DFT results

Rb₅NpO₆ in C2/m was studied in r2SCAN, where its shear modulus G equals 17.8 GPa, its Young's modulus of elasticity equals 45.8 GPa, its negative ratio of transverse to axial strain equals 0.29, its density equals 5.14 g/cm3, its bulk modulus equals 35.2 GPa and its universal elastic anisotropy index equals 1.2.
Zr₅Mn₄Cu in P4/mmm was studied in r2SCAN, where its shear modulus G equals 40.9 GPa, its Young's modulus of elasticity equals 106 GPa, its negative ratio of transverse to axial strain equals 0.30, its density equals 6.57 g/cm3, its bulk modulus equals 87.9 GPa and its universal elastic anisotropy index equals 0.87.
YSc₂Zr₃N₆ in C2/m was studied in r2SCAN, where its shear modulus G equals 165 GPa, its Young's modulus of elasticity equals 399 GPa, its negative ratio of transverse to axial strain equals 0.21, its density equals 6.08 g/cm3, its bulk modulus equals 228 GPa and its universal elastic anisotropy index equals 0.02.
Cs₃Ta(O₂)₄ in I-42m was studied in r2SCAN, where its shear modulus G equals 12.2 GPa, its Young's modulus of elasticity equals 32.4 GPa, its negative ratio of transverse to axial strain equals 0.32, its density equals 5.13 g/cm3, its bulk modulus equals 29.8 GPa and its universal elastic anisotropy index equals 0.93.
TaNb5C4 in C2/m was studied in r2SCAN, where its shear modulus G equals 140 GPa, its Young's modulus of elasticity equals 353 GPa, its negative ratio of transverse to axial strain equals 0.27, its density equals 8.83 g/cm3, its bulk modulus equals 251 GPa and its universal elastic anisotropy index equals 0.21.
Mg₄Au₅Al in P4/mmm was studied in r2SCAN, where its shear modulus G equals 33.0 GPa, its Young's modulus of elasticity equals 89.2 GPa, its negative ratio of transverse to axial strain equals 0.35, its density equals 10.7 g/cm3, its bulk modulus equals 99.4 GPa and its universal elastic anisotropy index equals 2.2.
Mo₆GaGe in Pm-3 was studied in r2SCAN, where its shear modulus G equals 130 GPa, its Young's modulus of elasticity equals 333 GPa, its negative ratio of transverse to axial strain equals 0.28, its density equals 9.91 g/cm3, its bulk modulus equals 248 GPa and its universal elastic anisotropy index equals 0.16.
Within r2SCAN, PbBe₂(PO₄)₂ in P2₁/c is found to have a shear modulus G of 43.1 GPa, a Young's modulus of elasticity of 109 GPa, a negative ratio of transverse to axial strain of 0.26, a density of 4.48 g/cm3, a bulk modulus of 66.4 GPa and a universal elastic anisotropy index of 1.5. Measurements on it find a density of 4.504 g/cm³ (hurlbutite type, calculated from X-ray cell, X-ray diffraction).
Ba₅Al₅Pb in P-6m2 was studied in r2SCAN, where its shear modulus G equals 20.3 GPa, its Young's modulus of elasticity equals 50.1 GPa, its negative ratio of transverse to axial strain equals 0.23, its density equals 4.74 g/cm3, its bulk modulus equals 31.4 GPa and its universal elastic anisotropy index equals 0.04.
Within r2SCAN+rVV10, Y8Ge3Te3Se in R-3m is found to have a shear modulus G of 42.1 GPa, a Young's modulus of elasticity of 104 GPa, a negative ratio of transverse to axial strain of 0.23, a density of 5.49 g/cm3, a bulk modulus of 64.5 GPa and a universal elastic anisotropy index of 0.87.
Within r2SCAN, MnIr5 in Cm is found to have a shear modulus G of 145 GPa, a Young's modulus of elasticity of 375 GPa, a negative ratio of transverse to axial strain of 0.30, a density of 19.9 g/cm3, a bulk modulus of 306 GPa and a universal elastic anisotropy index of 0.36.
W₂NiIr in Pmm2 was studied in r2SCAN, where its shear modulus G equals 144 GPa, its Young's modulus of elasticity equals 377 GPa, its negative ratio of transverse to axial strain equals 0.30, its density equals 18.2 g/cm3, its bulk modulus equals 320 GPa and its universal elastic anisotropy index equals 0.39.
Ti₄AlGeC₂ in P-6m2 was studied in r2SCAN, where its shear modulus G equals 121 GPa, its Young's modulus of elasticity equals 289 GPa, its negative ratio of transverse to axial strain equals 0.19, its density equals 4.82 g/cm3, its bulk modulus equals 156 GPa and its universal elastic anisotropy index equals 0.00.
M-type LuTaO₄ in C2/c was studied in r2SCAN, where its shear modulus G equals 79.4 GPa, its Young's modulus of elasticity equals 207 GPa, its negative ratio of transverse to axial strain equals 0.30, its density equals 9.82 g/cm3, its bulk modulus equals 171 GPa and its universal elastic anisotropy index equals 0.38. When LuTaO4 (phase not stated) is measured, the density is 9.75 g/cm³.
Ag₅Au₂Ga₂ in C2/m was studied in r2SCAN, where its shear modulus G equals 19.0 GPa, its Young's modulus of elasticity equals 53.5 GPa, its negative ratio of transverse to axial strain equals 0.41, its density equals 11.1 g/cm3, its bulk modulus equals 97.3 GPa and its universal elastic anisotropy index equals 4.9.
Within r2SCAN+rVV10, C15H16O4S in P-1 is found to have a shear modulus G of 4.6 GPa, a Young's modulus of elasticity of 12.3 GPa, a negative ratio of transverse to axial strain of 0.32, a density of 1.46 g/cm3, a bulk modulus of 10.9 GPa and a universal elastic anisotropy index of 2.6.
Within r2SCAN+rVV10, Rb₂LiVS₄ in Fddd is found to have a shear modulus G of 9.7 GPa, a Young's modulus of elasticity of 24.7 GPa, a negative ratio of transverse to axial strain of 0.28, a density of 2.73 g/cm3, a bulk modulus of 18.2 GPa and a universal elastic anisotropy index of 0.82.
Rh₃CuGa₄ in I4/mmm was studied in r2SCAN, where its shear modulus G equals 62.7 GPa, its Young's modulus of elasticity equals 168 GPa, its negative ratio of transverse to axial strain equals 0.34, its density equals 9.94 g/cm3, its bulk modulus equals 175 GPa and its universal elastic anisotropy index equals 0.77.
LaY₂PdPt₂Sn₃ in Amm2 was studied in r2SCAN, where its shear modulus G equals 50.0 GPa, its Young's modulus of elasticity equals 130 GPa, its negative ratio of transverse to axial strain equals 0.30, its density equals 9.61 g/cm3, its bulk modulus equals 106 GPa and its universal elastic anisotropy index equals 0.15.
Y4PtAu3 in Pmm2 was studied in r2SCAN, where its shear modulus G equals 25.2 GPa, its Young's modulus of elasticity equals 69.3 GPa, its negative ratio of transverse to axial strain equals 0.38, its density equals 10.1 g/cm3, its bulk modulus equals 93.0 GPa and its universal elastic anisotropy index equals 1.8.
Nb₂WSi₆ in C222 was studied in r2SCAN, where its shear modulus G equals 159 GPa, its Young's modulus of elasticity equals 377 GPa, its negative ratio of transverse to axial strain equals 0.19, its density equals 7.03 g/cm3, its bulk modulus equals 198 GPa and its universal elastic anisotropy index equals 0.04.
Ca₃In₂Ga in P-3m1 was studied in r2SCAN, where its shear modulus G equals 24.3 GPa, its Young's modulus of elasticity equals 60.4 GPa, its negative ratio of transverse to axial strain equals 0.24, its density equals 4.31 g/cm3, its bulk modulus equals 39.3 GPa and its universal elastic anisotropy index equals 2.4.
CaAgAl₄ in Cmcm was studied in r2SCAN, where its shear modulus G equals 46.1 GPa, its Young's modulus of elasticity equals 114 GPa, its negative ratio of transverse to axial strain equals 0.24, its density equals 3.66 g/cm3, its bulk modulus equals 71.5 GPa and its universal elastic anisotropy index equals 0.25.
Cr5Mn in Cmmm was studied in r2SCAN, where its shear modulus G equals 84.7 GPa, its Young's modulus of elasticity equals 186 GPa, its negative ratio of transverse to axial strain equals 0.10, its density equals 6.53 g/cm3, its bulk modulus equals 75.9 GPa and its universal elastic anisotropy index equals 0.71.